Computed values

MgF2 surface with (110) orientation, reaction Mg(CO)* + CO(g) → Mg(CO)2* at a top Mg atom (originally bonded to 5 F), 1.58 nm² supercell by ωB97M-V//r2SCAN+rVV10 (remark: not checked against measurements; a state may be metastable) → reaction energy of the ligand's uptake 1.65 eV
gas-phase dissociative ionization e⁻ + Ru(allyl)I(CO)3 → Ru(allyl)I(CO)2 + CO⁺ + 2 e⁻ by r2SCAN-D4//ωB97X-D3(BJ) (remark: not checked against measurements) → thermodynamic threshold (T = 0 K) 15.33 eV
Ir (Fm-3m, No. 225), free-standing [110] nanowire (d = 1.24 nm), 23 atoms/cell by PBEsol on rescaled r2SCAN geometries (remark: this method missed its lab check on elements' work functions) → WF 5.38 eV
rs-MgO (16-f.u. supercell, 2 Mg replaced with Be), one quasi-random cell, (111) film clamped to the lattice of VN, space group P1, pseudocubic axes a ≤ b ≤ c by PBEsol on r2SCAN+rVV10 geometries (remark: this method missed its lab check) → optical relative permittivity parallel to a 3.16, ion-clamped dielectric constant along b 3.16, clamped-ion dielectric constant in the c direction 3.18
Pt5AgSi (P4/mmm, No. 123) by RPBE + Boltzmann transport (remark: the same calculation in r2SCAN missed its lab check) → a-axis phonon-limited resistivity at 673 K 31.9 μΩ cm, electrical resistivity due to phonon scattering at 673 K, current along c 39.7 μΩ cm, directionally averaged electron-phonon resistivity at 673 K 34.1 μΩ cm
NH3 adsorbate on non-crystalline Al2O3 with an areal density of 7.2 OH groups per nm², not dissociated, surface concentration 0.90E14 cm-2 by ωB97M-V//r2SCAN+rVV10 (remark: not checked against measurements; one small patch, and a learned potential made the glass; the surface is metastable, as it has a lower form) → binding energy to the surface (negative if bound) -1.22 eV
the gas-phase reaction [AlH2(OMe)]2 → 2 AlH2(OMe) by a collision-limit estimate on PBE0-D3(BJ) (remark: not checked against measurements) → log10 of the upper-bound first-order rate constant (s⁻¹) in the high-pressure limit at 200 °C -7.1, log10 of the upper-bound first-order rate constant (s⁻¹) in the high-pressure limit at 300 °C -2.4, log10 of the upper-bound first-order rate constant (s⁻¹) in the high-pressure limit at 400 °C 0.8
neutral F atom interacting with a neutral Kr atom in vacuum, lowest-lying state found, classical elastic scattering, repulsive part of the interaction, vs. relative kinetic energy by scalar-relativistic CCSD(T) (remark: not checked against measurements) → diffusion cross section at 100 eV 2.71 Å², diffusion cross section at 300 eV 1.64 Å², diffusion cross section at 1000 eV 0.794 Å², diffusion cross section at 3000 eV 0.356 Å²
MgGa2 (P63/mmc, No. 194), r2SCAN-relaxed structure by r2SCAN + spin-orbit coupling + Boltzmann transport with a constant relaxation time (remark: the same calculation in r2SCAN missed its lab check on Hall coefficients for a constant mean free path) → ordinary RH at 295 K (H ∥ a, low-field limit, negative if electron-like) -2.92 ×10⁻¹⁰ m³/C, ordinary Hall coefficient R0 in the low-field limit (T = 295 K, H ∥ c, negative for electrons) -1.74 ×10⁻¹⁰ m³/C, directionally averaged low-field Hall coefficient R0 at T = 295 K -2.53 ×10⁻¹⁰ m³/C
an O vacancy holding one H in amorphous In-Zn oxide (In:Zn = 2:1), charge -1, with H bonded to Zn at 1.74 Å, In at 1.90 Å, and 2.46 Å from the nearest O by r2SCAN (remark: a learned potential made the glass; this method's wavenumbers just missed their lab check) → highest H vibrational frequency in the harmonic approximation 1350 cm⁻¹, net atomic charge of H from Bader analysis -0.44 e
coincidence interface of tetragonal MoSi2(110) with Si-terminated 3C-SiC(111), commensurate 4:9 interface supercell, rotated 0.1°, SiC strained -2%/-2.3% by r2SCAN (remark: this method missed its lab check; an idealized interface) → adhesion energy 3.28 J/m2
bare amorphous InGaZnO4 substrate, adsorbed atomic O, adsorbate coverage of 0.86 per nm² by r2SCAN on r2SCAN+rVV10 geometries (remark: one small patch, and a learned potential made the glass; a bond of the surface opens) → change in vacuum level on adsorption (after minus before) 0.01 eV
neutral Ca atom interacting with a neutral Sr atom in vacuum, pair energy minus the sum of the isolated-atom energies, lowest state found by scalar-relativistic MP2 (remark: not checked against measurements) → interaction potential at an internuclear distance of 0.4 Å 2641.3 eV, interaction potential at an internuclear distance of 0.45 Å 1869.3 eV, interaction potential at an internuclear distance of 0.5 Å 1366.2 eV, interaction potential at an internuclear distance of 0.6 Å 796.6 eV, interaction potential at an internuclear distance of 0.7 Å 501.3 eV, interaction potential at an internuclear distance of 0.8 Å 325.4 eV
gaseous Ir(NMe2), name: (dimethylamido)iridium by binary-encounter-Bethe (BEB) theory on Hartree-Fock orbitals with an ωB97M-V threshold (remark: not checked against measurements; Hartree-Fock's electronic state may differ from DFT's) → total cross section for ionization by electron impact at 50 eV 13.8 Å², total cross section for ionization by electron impact at 70 eV 14.4 Å², total cross section for ionization by electron impact at 100 eV 14.0 Å², total cross section for ionization by electron impact at 200 eV 11.1 Å², total cross section for ionization by electron impact at 500 eV 6.56 Å², total cross section for ionization by electron impact at 1000 eV 3.99 Å²
splitting of Mo(CO)6* into Mo(CO)5* and CO* on the (110) face of molybdenum with preadsorbed oxygen at 11.4 × 10¹⁴ cm⁻², slab area 1.75 × 10⁻¹⁴ cm² per cell by harmonic transition-state theory on r2SCAN+rVV10//rev-vdW-DF2 (remark: the same calculation in rev-vdW-DF2 missed its lab check on clean surfaces' barriers; the layer rearranges into a higher form than its reference, and a lower one may exist; the layer has a lower arrangement that the search missed; may be too fast, as any rise to the separated fragments isn't counted) → lg(k_fwd/s⁻¹) at 200 °C 6.1, lg(k_fwd/s⁻¹) at 300 °C 7.2, lg(k_fwd/s⁻¹) at 400 °C 8.0
gas-phase dissociation tfac⁺ (rearranged) → CH3C(O)CHCCF3 + O⁺, parent molecule: the neutral radical of the trifluoroacetylacetonato ligand by ωB97M-V//ωB97X-D3(BJ) (remark: not checked against measurements) → ΔE_diss(0 K) 10.48 eV